Computed values

We ran HISS on a Si dangling bond (backed by one Ge, one O and one Si) with added O near the interface of HfO2/SiO2 on Si0.5Ge0.5(001) strained to Si (d = 0.6 Å into Si₀.₅Ge₀.₅, measured from interface 1 (SiO₂ on the upper (001) face of Si₀.₅Ge₀.₅)) (remark: one site in one model; the site was built around H, so may be tight; a lower structure may be missing; the passivant also bonds to other atoms; not checked against measurements) and found that its binding energy (positive if bound) relative to a free O atom (charge -1 before and after) is 8.36 eV, its binding energy (positive if bound) relative to a free O atom (Fermi level at the VBM of Si0.5Ge0.5) is 7.18 eV, its binding energy (positive if bound) relative to a free O atom (Fermi level at mid-gap of Si0.5Ge0.5) is 7.73 eV and its binding energy (positive if bound) relative to a free O atom (Fermi level at the CBM of Si0.5Ge0.5) is 8.22 eV.